DFT results

Substitutional Pt on the Au site (Pt$_{\mathrm{Au}}$) (next to 6 Au and 8 La) in Au$_3$La$_2$ (space group I4/mmm) (1 out of 15) was studied in HSE06 hybrid DFT, where its electronic DOS in a window of about ±0.4 eV centered on the Fermi energy equals 0.476 states/eV per atom. A neutral Zr vacancy (11-fold site) in Zr3Ti4As4 (space group Immm) (33-atom cell) was studied in HISS, where its electronic DOS in a window of about ±0.4 eV centered on the Fermi energy equals 0.451 states/eV per atom. A neutral Ca vacancy (site 1 of 2) in Ca3CrN3 (space group Cmcm) (28-atom cell) was studied in r²SCAN+rVV10, where its electronic DOS in a window of about ±0.4 eV centered on the Fermi energy equals 0.185 states/eV per atom, its spin polarisation in the vicinity of the Fermi level equals 48.74 % and its M$_{tot}$ per cell equals 1.996 Bohr magnetons. Within rVV10, RuBaP (space group P4/nmm) is found to have an electronic DOS in a window of about ±0.4 eV centered on the Fermi energy of 0.620 states/eV per atom. Within vdW-DF2, NiPt$_4$RuGe$_4$ (space group Amm2) is found to have an electronic DOS in a window of about ±0.4 eV centered on the Fermi energy of 0.484 states/eV per atom. Within DFT-LDA, Ni$_5$MnSe$_8$ (space group I$\bar{4}$m2) is found to have an electronic DOS in a window of about ±0.4 eV centered on the Fermi energy of 0.635 states/eV per atom, a spin polarisation in the vicinity of the Fermi level of -15.61 % and a largest local magnetic moment (spin contribution) of 2.295 Bohr magnetons. hP12-WB$_2$ was studied in rMS-RPBEl, where its electronic DOS in a window of about ±0.4 eV centered on the Fermi energy equals 0.265 states/eV per atom. A neutral Ga vacancy (next to 3 Ru and 6 Sc) in ScRuGa (space group P-62m) (27-atom cell) was studied in HISS, where its electronic DOS in a window of about ±0.4 eV centered on the Fermi energy equals 0.306 states/eV per atom.